Computed values

## bare TiN(100), reaction Ru(tmm)(CO)3 → RuC7H6O3* (in which its C bonds to the surface's N; Ru(tmm)(CO)3 = tricarbonyl(trimethylenemethane)ruthenium), 1.16 nm² cell
r²SCAN+rVV10 results
dTS(C–N) of the bond formed in the reaction: 1.85 Å
minimum possible magnitude of the transition state's imaginary frequency: 265 cm-1